DFT results

Formula  Space group  Method  Result  measured
monoclinic Cl4Se  C2/c, #15  PBE+D3  cell parameter a 16.482 angstrom; lattice constant b 10.058 angstrom; c 14.796 angstrom; beta 116.72 degrees  -
tetragonal MoO5V  P4/n, #85  r2SCAN  theoretical minimum direct band gap 1.28 eV  optical gap = 0.9 eV (direct allowed plot, lower of two edges, photoacoustic spectroscopy)